[WC] D022 niobium trialuminide in I4/mmm, under +0.75% shear between [100] and [001]: N(E) within ~0.2 eV of EF = 0.164 states/eV per atom, average Fermi velocity = 2.897 10⁵ m/s
[EAM (force field)] Ti2Co3Ag2 in R3m (remark: without LO-TO splitting): highest phonon wavenumber at q = 0 (without LO–TO splitting) = 302 cm^-1
[MACE-MPA-0 (machine-learned potential)] La2Mo2Al2C in C2/m: mean atomic volume = 20.2 Å³ per atom
[PET-OMAD-S (machine-learned potential)] Mg4GaSn5 in P4/mmm, +2% uniaxial deformation along [110]: mean atomic volume = 22.9 Å³ per atom